r2SCAN+SOC gives InB4NSb4 (R3m) an average DOS within approximately ±0.2 eV of the Fermi level of 0.055 states/eV per atom.
GGA-PBEsol predicts that Sc2N (P-3m1) has a frequency of the lowest Γ-point optical mode (negative values denote imaginary frequencies) of 212.1 cm^-1, an e-ph resistivity at room temperature (I ∥ ab) of 26.55 μΩ·cm, a phonon-limited resistivity along the c axis at room temperature of 45.17 μΩ·cm, a λ_e-ph of 0.320 and an electron mean free path at room temperature of 4.402 nm.
HSE gives MgB₂O₄ (magnesium metaborate) (C2/c, No. 15) a calculated smallest direct gap of 8.994 eV.
HSE12s gives Ag2Zn5Al (I4/mmm) an average DOS within approximately ±0.2 eV of the Fermi level of 0.275 states/eV per atom.